According to r²SCAN, BaCdPb in P63/mmc has a volumetric mass density of 7.07 g cm⁻³, a cohesive energy (E_coh) of 2.58 eV atom⁻¹ and a D(EF) of 0.05 per eV per atom.
At the r²SCAN level, CeCoP in P6_3/mmc, no. 194 shows a volumetric mass density of 7.30 g cm⁻³, an energy relative to competing phases of 102 meV per atom, a cohesive energy (E_coh) of 5.10 eV atom⁻¹ and a D(EF) of 0.75 per eV per atom.
At the r²SCAN+U level, BeCo(SeO3)2 in C2, no. 5 shows a volumetric mass density of 4.19 g cm⁻³.
At the r²SCAN level, SrIn2Po4 in Cccm, no. 66 shows a volumetric mass density of 6.96 g cm⁻³ and a cohesive energy (E_coh) of 2.90 eV atom⁻¹.
According to r²SCAN, LaPd5As3 in Cmcm, no. 63 has a volumetric mass density of 9.05 g cm⁻³, a cohesive energy (E_coh) of 4.35 eV atom⁻¹ and a D(EF) of 0.613 per eV per atom.
At the r²SCAN level, Sn in C222_1, no. 20 shows a volumetric mass density of 5.41 g cm⁻³ and a cohesive energy (E_coh) of 3.21 eV atom⁻¹. When Sn (I41/amd) is measured, the cohesive energy is 3.13 eV per atom (0 K). When Sn (phase not stated) is measured, the density is 7.3 g/cm³ (293 K, higher of two allotrope values).
At the r²SCAN+D4 level, CuAuBr4 in P31m, no. 157 shows a volumetric mass density of 5.12 g cm⁻³ and an energy relative to competing phases of 82 meV per atom.
According to r²SCAN, SrCaSiO4 in Pnma, no. 62 has a volumetric mass density of 4.01 g cm⁻³, an energy relative to competing phases of 10 meV per atom and a cohesive energy (E_coh) of 6.15 eV atom⁻¹. Measurements on SrCaSiO4 (α'L, Pna21) find a density of 3.946 g/cm³ (X-ray density).
According to r²SCAN+U, CoV2O6 in C2/c has a volumetric mass density of 3.56 g cm⁻³ and an energy relative to competing phases of -19 meV per atom.
According to r²SCAN+U, TlFeF4 in C2/c has a volumetric mass density of 6.17 g cm⁻³ and an energy relative to competing phases of -24 meV per atom.
At the GGA-PBE level, BaFe2O4 in Ama2, no. 40 shows a volumetric mass density of 4.57 g cm⁻³, an energy relative to competing phases of 2 meV per atom and a cohesive energy (E_coh) of 5.32 eV atom⁻¹. Experiment gives BaFe2O4 (hexagonal, P63/mmc) a density of 4.78 g/cm³ (298 K, X-ray).
According to r²SCAN, BaSrAgRuO5 in Pmmm, no. 47 has a volumetric mass density of 6.43 g cm⁻³, an energy relative to competing phases of 87 meV per atom and a cohesive energy (E_coh) of 4.89 eV atom⁻¹.
According to r²SCAN+rVV10, CdV2O2Cl4 in P2_1/c, no. 14 has a volumetric mass density of 3.66 g cm⁻³, an energy relative to competing phases of 7 meV per atom and a cohesive energy (E_coh) of 4.44 eV atom⁻¹.
According to r²SCAN+rVV10, Tl3VO4 in I-43m, no. 217 has a volumetric mass density of 8.15 g cm⁻³ and a cohesive energy (E_coh) of 4.54 eV atom⁻¹.
According to r²SCAN, Na2ZnAl2O5 in C2/m, no. 12 has a volumetric mass density of 4.30 g cm⁻³, an energy relative to competing phases of 53 meV per atom and a cohesive energy (E_coh) of 5.03 eV atom⁻¹.
At the r²SCAN+rVV10 level, AuCl in Ibam, no. 72 shows a volumetric mass density of 7.92 g cm⁻³, an energy relative to competing phases of 38 meV per atom and a cohesive energy (E_coh) of 2.84 eV atom⁻¹. When AuCl (I41/amd) is measured, the density is 7.57 g/cm³ and the cohesive energy is 526 kJ/mol (heats of formation).